Within DFT (r2SCAN), orthorhombic AuP in Imma, no. 74 is found to have a phonon cut-off frequency ν_max of 522 cm^-1, a phonon band center of 219 cm^-1, a ΘD from the first moment of the phonon DOS of 421 K, a largest gap in the vibrational density of states (VDOS) of 93 cm^-1, a zero-point energy (ZPE) of 40.8 meV atom⁻¹ and a specific heat cv at 298 K of 0.192 J/(g K).